* amorphous InGaZnO4, O atom (bonded to 2 Ga and 1 Zn at 1.88 to 1.94 Å), defect-free, quenched sample 3: DFT-r2SCAN (remark: such values missed their lab check; a learned potential made the glass) C_Q (e²qQ/h) of ¹⁷O 5.26 MHz, electric field gradient asymmetry parameter 0.49
* amorphous multicomponent oxide with In, Ga and Zn cations in a mole ratio of 2:1:2, O atom (bonded to 3 In; to 3 In and 1 Ga without the defect; 3.58 Å from the defect) at an O vacancy (charge +2; the missing O was bonded to 2 In, 1 Ga and 1 Zn; nearest metals Zn at 1.9 Å, Ga at 2.0 Å, In at 2.4 Å, In at 2.6 Å and Ga at 3.3 Å): HSE06 on r²SCAN geometries (remark: such values missed their lab check; a learned potential made the glass) C_Q (e²qQ/h) of ¹⁷O 2.93 MHz
* amorphous multicomponent oxide with In, Ga and Zn cations in a mole ratio of 2:1:1, O atom (bonded to 1 In and 2 Zn at 1.89 to 2.06 Å), undefected host, quenched structure no. 7: DFT-r2SCAN (remark: such values missed their lab check; a learned potential made the glass) C_Q (e²qQ/h) of ¹⁷O 3.82 MHz, electric field gradient asymmetry parameter 0.38
* amorphous multicomponent oxide with In, Ga and Zn cations in a mole ratio of 3:1:2, O atom (bonded to 1 In, 1 Ga and 2 Zn; 3.38 Å from the defect) at an O vacancy (charge 0; the missing O was bonded to 1 In, 1 Ga and 2 Zn; nearest metals Ga at 1.7 Å, Zn at 1.8 Å, Zn at 1.9 Å, In at 2.6 Å and Ga at 3.3 Å): DFT-r2SCAN (remark: such values missed their lab check; a learned potential made the glass) C_Q (e²qQ/h) of ¹⁷O -2.70 MHz, electric field gradient asymmetry parameter 0.39
* amorphous In-Ga-Zn oxide (In:Ga:Zn = 1:2:1), O atom (bonded to 1 In and 2 Ga; 2.65 Å from the defect) at an O vacancy (charge +2; the missing O was bonded to 2 In and 1 Ga; nearest metals In at 2.4 Å, Ga at 2.6 Å, Ga at 2.8 Å, In at 3.0 Å and Ga at 3.2 Å): HSE06 on r²SCAN geometries (remark: such values missed their lab check; a learned potential made the glass) C_Q (e²qQ/h) of ¹⁷O 4.55 MHz
* amorphous multicomponent oxide with In, Ga and Zn cations in a mole ratio of 3:2:1, O atom (bonded to 2 In, 1 Ga and 1 Zn; 3.65 Å from the defect) at interstitial H (charge -1; as a hydroxyl; nearest metals Ga at 2.3 Å, Zn at 2.5 Å, Ga at 2.6 Å, In at 2.8 Å and In at 2.8 Å): LAK on r²SCAN geometries (remark: such values missed their lab check; a learned potential made the glass; metals trap two of the electrons, and in HSE06 such forms are almost never as stable as charge +1; includes a lasting rearrangement of the glass) C_Q (e²qQ/h) of ¹⁷O 2.89 MHz
* amorphous indium-zinc oxide (2:1 In:Zn), O atom (bonded to 3 In and 1 Zn at 2.08 to 2.34 Å), undefected host, quenched structure no. 2: HSE06 on r²SCAN geometries (remark: such values missed their lab check; a learned potential made the glass) C_Q (e²qQ/h) of ¹⁷O 2.96 MHz
* amorphous-phase Ga$_2$O$_3$, O atom (bonded to 3 Ga; 3.48 Å from the defect) at interstitial H (charge -1; as a hydroxyl; nearest metals Ga at 2.5 Å, Ga at 2.6 Å, Ga at 2.6 Å, Ga at 2.7 Å and Ga at 3.0 Å): DFT-r2SCAN (remark: such values missed their lab check; a learned potential made the glass; metals trap two of the electrons, and in HSE06 such forms are almost never as stable as charge +1) C_Q (e²qQ/h) of ¹⁷O 5.71 MHz, electric field gradient asymmetry parameter 0.49
* amorphous multicomponent oxide with In, Ga and Zn cations in a mole ratio of 4:2:3, O atom (bonded to 2 In and 1 Ga; 3.74 Å from the defect) at an O vacancy holding one H (charge +1; as H on metal; the missing O was bonded to 3 In and 1 Zn; nearest metals In at 2.1 Å, In at 2.3 Å, Zn at 2.4 Å, In at 2.7 Å and Zn at 3.1 Å): DFT-r2SCAN (remark: such values missed their lab check; a learned potential made the glass) C_Q (e²qQ/h) of ¹⁷O 5.07 MHz, electric field gradient asymmetry parameter 0.06
* amorphous indium-gallium oxide (1:2 In:Ga), O atom (bonded to 3 Ga at 1.82 to 1.89 Å), undefected host, quenched structure no. 1: r²SCAN with semicore states (remark: such values missed their lab check; a learned potential made the glass) C_Q (e²qQ/h) of ¹⁷O 4.98 MHz
* amorphous In-Ga oxide (In:Ga = 1:1), O atom (bonded to 2 In and 1 Ga at 1.82 to 2.16 Å), defect-free, quenched sample 4: r²SCAN with semicore states (remark: such values missed their lab check; a learned potential made the glass) C_Q (e²qQ/h) of ¹⁷O 5.51 MHz
* amorphous multicomponent oxide with In, Ga and Zn cations in a mole ratio of 4:1:1, O atom (bonded to 2 In, 1 Ga and 1 Zn at 1.97 to 2.23 Å), undefected host, quenched structure no. 4: DFT-r2SCAN (remark: such values missed their lab check; a learned potential made the glass) C_Q (e²qQ/h) of ¹⁷O -2.29 MHz, electric field gradient asymmetry parameter 0.56
* amorphous indium-zinc oxide (1:5 In:Zn), O atom (bonded to 1 In and 3 Zn; 2.86 Å from the defect) at an O vacancy holding one H (charge +1; as H on metal; the missing O was bonded to 4 Zn; nearest metals Zn at 1.8 Å, Zn at 1.8 Å, Zn at 2.4 Å, Zn at 2.9 Å and Zn at 3.1 Å): DFT-r2SCAN (remark: such values missed their lab check; a learned potential made the glass) C_Q (e²qQ/h) of ¹⁷O 2.37 MHz, electric field gradient asymmetry parameter 0.43
* amorphous multicomponent oxide with In, Ga and Zn cations in a mole ratio of 1:3:6, O atom (bonded to 1 In, 1 Ga and 2 Zn at 1.97 to 2.27 Å), undefected host, quenched structure no. 3: DFT-r2SCAN (remark: such values missed their lab check; a learned potential made the glass) C_Q (e²qQ/h) of ¹⁷O 1.96 MHz, electric field gradient asymmetry parameter 0.73
* amorphous gallium-zinc oxide (5:1 Ga:Zn), O atom (bonded to 2 Ga and 1 Zn at 1.79 to 2.13 Å), undefected host, quenched structure no. 2: DFT-r2SCAN (remark: such values missed their lab check; a learned potential made the glass) C_Q (e²qQ/h) of ¹⁷O -5.03 MHz, electric field gradient asymmetry parameter 0.81
* amorphous indium-gallium oxide (3:1 In:Ga), O atom (bonded to 4 In; 2.86 Å from the defect) at interstitial H (charge +1; as a hydroxyl; nearest metals Ga at 2.3 Å, In at 2.6 Å, In at 2.8 Å, In at 3.0 Å and In at 3.0 Å): HSE06 on r²SCAN geometries (remark: such values missed their lab check; a learned potential made the glass) C_Q (e²qQ/h) of ¹⁷O 3.63 MHz